Crystal  Symmetry  Case  Theory  Remark  Result
decomposition of surface-bound IrF6 to surface-bound IrF5 and F on Si-terminated IrSi(011) (b < a < c) bearing an I precoverage of 7.6 per nm²  -  cell cross-section 1.57 nm^2  RPBE//rev-vdW-DF2  the layer rearranges into a higher form than its reference, and a lower one may exist; the clean surface's value is doubtful  energy of the transition state less that on the clean surface, both relative to the gas 2.77 eV
the reaction SiI2CH3* → SiICH3* + I* on Mo/Si-terminated tetragonal MoSi2(110)  -  -  rev-vdW-DF2  further bonds break past the saddle  Si-I distance in the transition state (breaking bond) 3.78 Å; magnitude of the transition state's imaginary frequency (rigid slab) 46 cm-1; net Bader charge on the adsorbate in the transition state -0.49 e; zero-point correction to the forward barrier -0.01 eV
amorphous mixed oxide of indium, gallium and zinc in the atomic proportions 4:2:3  -  O atom (neighbours Ga at 1.85 Å (which has 4 O), In at 2.14 Å (6 O), In at 2.26 Å (6 O); 2.76 Å from the defect) at an O vacancy with one H 2.8 Å away (charge 0; as H on metal; the missing O was bonded to 2 In and 1 Ga; the metals nearest to the vacant site are Ga at 1.8 Å, Ga at 2.3 Å, In at 2.4 Å, Zn at 2.5 Å and In at 2.9 Å)  HSE06 on r2SCAN geometries  a learned potential made the glass; it may ionize in a larger cell; this form is never the stable one in HSE06  net s spin on the atom (in its PAW sphere) 0.004 electrons; net p spin on the atom (in its PAW sphere) 0.029 electrons
adsorbed (CH3)3CNH2 on the ruthenium (0001) surface already bearing 1.9 methylcyclopentadienyl groups per square nanometer  -  cell cross-section 1.59 nm^2  rev-vdW-DF2  -  net Bader charge on the adsorbate 0.07 e; work function change on adsorption -0.43 eV; highest harmonic wavenumber of the adsorbate 3329 cm-1
Mg3CdTe4  P-43m  interstitial N, an ordered alloy, with the pure elements as reservoirs  HSE06  a lower state may be missing; not checked against measurements  formation energy with Fermi level in mid gap 3.10 eV; most stable charge with Fermi level in mid gap -1 e; formation energy with Fermi level at valence band top (charge +2) 2.40 eV; formation energy with Fermi level at valence band top (charge +1) 2.54 eV; formation energy with Fermi level at valence band top (charge 0) 3.18 eV; formation energy with Fermi level at valence band top (charge -1) 4.48 eV
a-In-Zn-O (cation ratio In:Zn = 1:3)  -  hydroxyl's H at interstitial H (charge +1)  HSE06 on r2SCAN geometries  such values missed their lab check, which had only other elements; a learned potential made the glass; some sites include a lasting rearrangement of the glass  size of the quadrupole coupling C_Q of ²H (mean over 31 sites) 0.217 MHz; size of the quadrupole coupling C_Q of ²H (lowest of 31 sites) 0.076 MHz; size of the quadrupole coupling C_Q of ²H (highest of 31 sites) 0.298 MHz; scatter (1σ) of the size of the quadrupole coupling C_Q of ²H (over 31 sites) 0.057 MHz; size of the quadrupole coupling C_Q of ²H (mean over the 6 sites where its O is bonded to 2 In and 1 Zn) 0.192 MHz; size of the quadrupole coupling C_Q of ²H (mean over the 4 sites where its O is bonded to 1 In and 1 Zn) 0.196 MHz
4H-SiC  -  defect pair of a Si vacancy defect and an As substitutional on Si, hexagonal and quasi-cubic Si sites, net spin 1 μB at charge -2 and 0 μB at charge -3, metastable configuration at charge -2  DD-r2SCAN  such barriers missed their lab check, and real ones can be far lower  classical capture barrier from the configuration-coordinate curves (electron capture at charge -2) 0.02 eV; Marcus capture barrier (electron capture at charge -2) 0.02 eV
a-In-Ga-O (cation ratio In:Ga = 2:1)  -  O atom (bonded to 3 In; 2.62 Å from the defect) at an O vacancy with one H 4.3 Å away (charge -1; as H on metal; the missing O was bonded to 2 In and 1 Ga; the metals nearest to the vacant site are In at 1.8 Å, In at 2.0 Å, In at 2.2 Å, In at 2.3 Å and In at 3.8 Å)  r2SCAN  such values missed their lab check; a learned potential made the glass; it may ionize in a larger cell; metals trap two of the electrons, and in HSE06 such forms are almost never as stable as charge +1  quadrupole coupling C_Q of ¹⁷O 4.69 MHz; field-gradient asymmetry η 0.63
amorphous mixed oxide of indium, gallium and zinc in the atomic proportions 1:1:4  -  O atom (of a hydroxyl; neighbours Zn at 2.03 Å (which has 4 O), Zn at 2.12 Å (5 O), In at 2.14 Å (5 O); H at 0.995 Å; 1.0 Å from the defect) at interstitial H (charge +1; as a hydroxyl; nearest metals Zn at 2.4 Å, Zn at 2.4 Å, Zn at 2.4 Å, Zn at 2.6 Å and In at 2.7 Å)  HSE06 ΔSCF on r2SCAN geometries  a learned potential made the glass; includes a lasting rearrangement of the glass; without the cell's charged background, about 0.2 eV higher per unit of positive charge  core-level O 1s binding-energy shift (relative to its element's mean in the defect-free film) 0.97 eV
bare Mo(110)  -  band of the bend of OH bonded to three Mo (the lower in wavenumber of 2 such; one mode per cell) at the reacting site after the step H2O → OH* + H* (H2O dissociates at a bond to H), 1.1 nm² cell  rev-vdW-DF2  not checked against measurements; the product may have lower forms  infrared intensity (per cell, field normal to the surface) 0.6 km/mol
adsorbed MoO2Cl2 on clean InAs(110)  -  molecular adsorption, coverage 0.64 nm⁻²  r2SCAN+rVV10  -  shortest bond from adsorbate Cl to surface In 2.74 Å; shortest bond from adsorbate Mo to surface As 2.67 Å; shortest bond from adsorbate O to surface In 2.33 Å; largest change in Mo-Cl bond length on adsorption 0.285 Å; largest change in Mo-O bond length on adsorption 0.049 Å
InGaZnO4  #10  defect pair of the O self-interstitial and a W substitutional on In, cation-ordered model, 6-fold O-coordinated In site, mean neighbour distance 2.19 Å, spin moment 0 μB at charge +1 and 1 μB at charge 0, higher-energy local minimum at charge +1  r2SCAN + one-dimensional multiphonon theory with HSE06 coupling  one charge would lose its carrier to a band; other routes probably dominate; such values missed their lab check badly, and real capture can be far faster  direct multiphonon capture cross-section at 300 K (electron capture at charge +1) 8.2e-19 cm²; direct multiphonon capture cross-section at 300 K (hole capture at charge 0) 3.5e-21 cm²
one Sc atom filling a single Ti vacancy 5.1 Å beneath the Si/Ti-terminated (210) facet of TiSi  -  lattice constants b < c < a  rev-vdW-DF2  -  height of Sc above the clean surface's top atoms -5.11 Å; displacement of Sc from the lattice site 0.03 Å; distance from Sc to the nearest Si 2.60 Å; distance from Sc to the nearest Ti 3.20 Å; Bader charge of Sc 1.26 e; largest displacement of a host atom 0.09 Å
aqueous SiF3-Ge(GeH3)3  -  before any attack on the bond shown by the dash  B3LYP-D4/C-PCM  -  Si-Ge distance (bond to the leaving group) 2.363 Å
elementary step NH* + O* → OH* + N* on Ti5Si3(0001) with mixed Si/Ti termination  -  -  rev-vdW-DF2  not checked against measurements; the program warned about an electronic state; an adsorbed atom has sunk below the surface  reaction energy (each species adsorbed separately) -0.34 eV
amorphous Ga-Zn oxide (Ga:Zn = 2:1)  -  O vacancy holding one H (charge 0; as H on metal; the missing O was bonded to 2 Ga and 1 Zn; nearest metals Zn at 1.7 Å, Ga at 1.8 Å, Ga at 2.2 Å, Zn at 3.8 Å and Zn at 3.8 Å)  LAK on r2SCAN geometries  not checked against measurements; a learned potential made the glass; the structure isn't a minimum in HSE06; it may ionize in a larger cell; this form is never the stable one in HSE06  standard deviation of the whole ESR pattern from In, Ga and H hyperfine splittings 136.0 mT; standard deviation of the whole ESR pattern from In, Ga and H hyperfine splittings (without the nucleus that adds most) 8.6 mT; participation ratio of the spin (as a share of a cell of about 170 atoms) 0.029
aminated monoclinic HfO2(001), with 3.8 bridging NH2 and 3.8 bridging OH per nm², then modified (added HCl: 1.9 per nm²)  -  recoil ejection of HfCl from the surface, kick along the outward normal to the group HfCl as a whole with ligands that it shared with its neighbours, which has 6 Hf-O and 1 Cl-Hf bonds to the surface and whose Hf lies 3.18 Å below the highest atom, 1.06 nm² cell at 0 K, one trajectory after a recoil of 25.11 eV  r2SCAN molecular dynamics  may be off, as the trajectory didn't conserve energy well  gain in potential energy (at 11.8 fs) 2.36 eV; gain in potential energy (at 22.3 fs) 4.51 eV; gain in potential energy (at 35.8 fs) 6.57 eV; gain in potential energy (at 49.3 fs) 8.68 eV; gain in potential energy (at 64.3 fs) 10.74 eV; gain in potential energy (at 82.3 fs) 12.01 eV
bare tetragonal SrTiO3(001), TiO2-ended  -  ordered monolayer of the alcohol C4H10O (R-OH → RO* + H*, R = butyl, H* on a surface anion), grafting density 4.95 molecules/nm², 3 per simulation cell  optB88-vdW on rev-vdW-DF2 geometries  not checked against measurements; protons moved, so the layer isn't quite the equation's product  reaction energy per molecule (from the uncoated surface and the gas, negative if favourable) -1.80 eV
a-In-Ga-O (cation ratio In:Ga = 1:5)  -  Ga atom (neighbours O at 1.85, 1.85 and 1.87 Å; H at 1.54 Å; nearest metal Ga at 3.04 Å; 1.54 Å from the defect) at an O vacancy holding one H (charge -1; as H on metal; the missing O was bonded to 1 In and 2 Ga; nearest metals Ga at 1.6 Å, Ga at 2.0 Å, In at 2.2 Å, Ga at 3.3 Å and Ga at 3.3 Å)  r2SCAN ΔSCF  not checked against measurements; a learned potential made the glass; metals trap two of the electrons, and in HSE06 such forms are almost never as stable as charge +1; without the cell's charged background, about 0.2 eV higher per unit of positive charge  core-level Ga 2p binding-energy shift (relative to its element's mean in the defect-free film) -0.64 eV
oxygen vacancy (V_O) in amorphous indium tin zinc oxide with In:Sn:Zn = 3:1:2  -  site-averaged  DD-PBE0  a learned potential made the glass; not checked against measurements; some of its traps are shallow in r2SCAN, and may ionise in a larger cell; leaves out sites that trap nothing; at some sites another trap is over 1 eV lower  transition level below conduction band (+2/0) -0.20 eV; transition level below conduction band (+2/0, after any downhill hop at each charge) -0.28 eV; transition level below conduction band (+2/0, with both charges kept at one site) 0.09 eV
amorphous Ga2O3  -  O atom (bonded to 3 Ga; 3.51 Å from the defect) at interstitial H (charge -1; as H on metal; nearest metals Ga at 1.7 Å, Ga at 1.8 Å, Ga at 2.6 Å, Ga at 2.9 Å and Ga at 3.2 Å)  HSE06 on r2SCAN geometries  such values missed their lab check; a learned potential made the glass; usually not the lowest form at this charge  quadrupole coupling C_Q of ¹⁷O 6.58 MHz
ZrCl4 on clean Si(111)-(2×2) with adatoms and rest atoms  -  molecular adsorption, coverage 0.65 nm⁻²  ωB97M-V//r2SCAN+rVV10  the same calculation in r2SCAN+rVV10 missed its lab check; partly dissociated, with a bond stretched by over 18%; at best metastable, as a reacted form is lower in r2SCAN+rVV10  adsorption energy (negative if bound) -1.63 eV
GaP  -  Ti substitutional on Ga, charge 0, spin 1/2, about D2 symmetry, nucleus: Ga with 4 P at 2.36 Å, 3.87 Å from the atom with the most spin, mean of 4 alike  HSE06  the isotropic part lacks core polarization  isotropic ⁶⁹Ga hyperfine coupling a 49.9 MHz; axial ⁶⁹Ga hyperfine coupling b (A∥ = a + 2b) 1.84 MHz
O vacancy near the interface of Al2O3 on SiO2 on Si(001)  -  2.2 Å deep in a-SiO2 beyond interface no. 3 (second interface of SiO2 with Al2O3), 1 Al and 1 Si around the site  HSE06  one site in one model; a metastable level; this method missed its lab check  transition level above valence band of Si (+2/+1) 0.03 eV; transition level below conduction band of Si (+2/+1) 1.10 eV; transition level above valence band of amorphous Al2O3 (+2/+1) 3.20 eV; transition level below conduction band of amorphous Al2O3 (+2/+1) 2.24 eV; transition level above valence band of amorphous SiO2 (+2/+1) 3.68 eV; transition level below conduction band of amorphous SiO2 (+2/+1) 3.79 eV
amorphous mixed oxide of indium, gallium and zinc in the atomic proportions 4:1:1  -  O atom (bonded to 2 In and 1 Ga; 3.78 Å from the defect) at an O vacancy with one H 2.9 Å away (charge -1; as H on metal; the missing O was bonded to 3 In and 1 Zn; the metals nearest to the vacant site are In at 1.9 Å, In at 2.1 Å, Zn at 2.2 Å, In at 2.2 Å and In at 3.6 Å)  LAK on r2SCAN geometries  such values missed their lab check; a learned potential made the glass; it may ionize in a larger cell; metals trap two of the electrons, and in HSE06 such forms are almost never as stable as charge +1  quadrupole coupling C_Q of ¹⁷O 3.02 MHz
Cu-for-Si substitution at the Ti(0001)/Si-terminated CoSi2(111) CSL interface  -  1 solute per 0.86 nm², 7:12 surface unit cell match, twist angle 10.9°, Ti strain -2.2% and -2.2%  RPBE  the same calculation in r2SCAN missed its lab check; an idealized interface, with no sites tried inside the Ti; the partner has distorted; the interface was relaxed in a higher electronic state; the conductor would break within itself first  Rice-Wang change in the work of separation per solute atom (negative if embrittling) (solute on the CoSi2 fracture surface) 0.04 eV
MgO  -  defect pair of an interstitial H atom and a Ga substitutional on Mg, charge 0, atom: O with 5 Mg at 1.92 to 2.18 Å, 2.0 Å from the defect  r2SCAN ΔSCF  such values missed their lab check  core-level O 1s binding-energy shift (relative to the perfect crystal) -1.05 eV; initial-state part of the O 1s shift (relative to the perfect crystal) -0.90 eV; final-state (screening) part of the O 1s shift (relative to the perfect crystal) -0.15 eV
hydroxylated anatase TiO2(001) surface with a terminal OH density of 4.7 nm⁻²  -  reaction O-H* + O-Ti(NEtMe)3* → (O)2Ti(NEtMe)2* + HNEtMe (later ligand exchange; following O-H* + Ti(NEtMe)4 → O-Ti(NEtMe)3* + HNEtMe; the grafted Ti is bonded to one O of the surface), periodic surface cell, 1.28 nm²  rev-vdW-DF2//r2SCAN+rVV10  not checked against measurements; may be largely strain; the starting surface has a lower form  reaction energy (to the separated products) -0.02 eV; reaction energy (to the adsorbed products, before desorption) -0.19 eV; desorption energy of the gaseous product 0.17 eV
La interstitial in a-Al3O3N  -  Fermi energy at midgap  r2SCAN+rVV10 on r2SCAN geometries  not checked against measurements; a learned potential made the glass  most stable charge state 3 e
OH-terminated α-cristobalite SiO2(101) with 4.9 OH nm⁻² as single silanols  -  reaction O-SiH(NMe2)2* + NH3 → O-Si(NH2)(NMe2)2* + H2 (co-reactant's ligand exchange; following O-H* + SiH(NMe2)3 → O-SiH(NMe2)2* + HNMe2; the grafted Si is bonded to one O of the surface), slab area 1.63 nm² per cell  r2SCAN+rVV10  -  Si-N distance at the transition state (a bond that the reaction forms) 1.89 Å; H-O distance at the transition state (a bond that the reaction forms) 1.54 Å; H-H distance at the transition state (a bond that the reaction forms) 0.89 Å; N-H distance at the transition state (a bond that the reaction breaks) 1.07 Å; O-H distance at the transition state (a bond that the reaction breaks) 1.34 Å; Si-H distance at the transition state (a bond that the reaction breaks) 1.82 Å
SiF(ads) → F(ads) + Si(ads) on Si-terminated HfSi(210) in the b < c < a axis setting  -  -  optB88-vdW//rev-vdW-DF2  not checked against measurements  reaction energy (each species adsorbed separately) -0.58 eV
amorphous Hf0.5Zr0.5O2 film on amorphous SiO2  -  O atom (bonded to 3 Zr at 2.00 to 2.22 Å; 2.2 Å from the defect's centre; 5.2 Å into the amorphous Hf0.5Zr0.5O2 from the interface) at an O vacancy (charge -2; 5.6 Å into the amorphous Hf0.5Zr0.5O2 from the interface) in a stack  HSE06  one small model of the interface; includes a wider rearrangement of the stack  intrinsic-atomic-orbital (IAO) charge of O (ground state) -0.77 e